LC-ωPBE-D3(BJ)/SMD//B3LYP-D4 run on Sn-O bond-breaking step in wet etching of a tin-oxo resist by aqueous HBr (cluster model Sn(CH3)(OH)2-OSn(OH)2CH3), via initial addition of the incoming ligand to the metal, 1 M etchant as a preformed complex, 3 added explicit waters (remark: this method missed its lab check; no saddle was found, so a constrained structure stands in for it; includes the metal's uptake of water; the metal may hold too few waters; forms with a further bridge, which can be much lower, were left out) finished: Gibbs energy of the second transition state relative to the separated reactants (Sn-O breaks, 25 °C) = -14.3 kJ/mol
PBE0-D3(BJ)//ωB97X-D3(BJ) run on gas-phase dissociative ionization e⁻ + V(NMe2)3 → V(NMe2)2 + NMe2⁺ + 2 e⁻ (remark: not checked against measurements; a ground state's spin is unsure; the ion is taken intact, though it has a lower isomer) finished: thermochemical threshold energy at 0 K = 11.66 eV
ωB97X-D3(BJ) run on gaseous NiMe⁻, triplet, anion of: methylnickel (remark: a ground state's spin is unsure) finished: Hirshfeld charge on the Ni atom = -0.55 e, Hirshfeld charge on the methyl ligand = -0.45 e, Hirshfeld spin population on the Ni atom = 1.86, Hirshfeld spin population on the methyl ligand = 0.14
r²SCAN+rVV10//rev-vdW-DF2 run on the reaction Ni(iPr-amd)2* → Ni(CH3CH(CH3)NC(CH3)NC(CH3)CH3)(iPr-amd)* + H* on Al/Ni-terminated NiAl(110), iPr-amd: N,N'-diisopropylacetamidinate (remark: the same calculation in rev-vdW-DF2 missed its lab check) finished: activation barrier from the adsorbed reactant = 1.13 eV, energy of the transition state relative to the gas-phase reactant = -1.10 eV
DD-r²SCAN run on β-silicon nitride, missing nitrogen atom (v_N), N site surrounded by 3 Si atoms averaging 1.74 Å away, m_tot(q = -1) = 0 μB, m_tot(q = -2) = 1 μB, q = -2 not in its ground-state configuration finished: mass-weighted displacement ΔQ between the charge states (-1/-2) = 1.32 amu^½ Å, largest displacement of an atom between the charge states (-1/-2) = 0.18 Å
PBEsol + Boltzmann transport run on Al6Re (space group Cmcm) (remark: the same calculation in r2SCAN missed its lab check) finished: phonon-limited resistivity at 373 K (along a) = 104 μΩ cm, phonon-limited resistivity at 373 K (along b) = 48.6 μΩ cm, phonon-limited resistivity at 373 K (along c) = 51.6 μΩ cm, phonon-limited resistivity at 373 K (averaged over directions) = 60.5 μΩ cm
DD-PBE0 run on substitutional N at the O site in a-InGaZnO with In:Ga:Zn = 5:1:3, O site originally coordinated by Zn (2.10 Å) and three In (2.10, 2.12, 2.33 Å), EF at the CBM, referenced to ½N2 and ½O2 (remark: a learned potential made the glass; not checked against measurements, and a related check on crystals missed; one site in one model) finished: formation energy (charge +1) = 6.34 eV, formation energy (charge -1) = 3.76 eV
DFT-r2SCAN run on amorphous InGaZnO4 quenched at 3 K/ps, O atom (of those within 4 Å) whose 1s level changes most at interstitial H (charge -1) (remark: such values missed their lab check; a learned potential made the glass; most sites include a lasting rearrangement of the glass; most sites probably have a lower form) finished: size of the quadrupole coupling C_Q of ¹⁷O (mean over the 4 sites where it's bonded to 1 In and 2 Ga) = 5.05 MHz, size of the quadrupole coupling C_Q of ¹⁷O (mean over the 3 sites where it's bonded to 1 In, 1 Ga and 1 Zn) = 4.61 MHz, size of the quadrupole coupling C_Q of ¹⁷O (mean over the 3 sites where it's bonded to 1 In, 1 Ga and 2 Zn) = 3.06 MHz